Compound	Space group	Case	Method	Remark	Surface energy [J m⁻²]
LaMn2Ge2	I4/mmm	(101) surface, 11.4 Å film	MACE-MPA-0 (machine-learned potential)	-	1.22
GaTi2	P6_3/mmc	(10-10)-oriented surface, 15.5 Å film	rVV10	doubtful: it includes the strain energy of another functional's geometry	2.23
chalcopyrite ZnGeP2	I-42d	(110)-oriented surface, 3.9 Å film	SevenNet-0 (machine-learned potential)	-	0.49
TiNbCu2	P4mm	(110) surface, 4.4 Å film	DFT (r2SCAN)	-	1.98